Calculated properties

| Compound | System | Functional | Remark | A$_{iso}$(69Ga) of the atom with the highest spin population, q = +2 [MHz] |
|---|---|---|---|---|
| N vacancy near the interface of SiO$_2$ on the polar faces of GaN | 5.9 Å into GaN from interface 2, N-face GaN (000$\bar{1}$) / SiO$_2$, 4-fold Ga coordination | DFT-HSE06 | one site in one model; this method missed its lab check | 108.6 |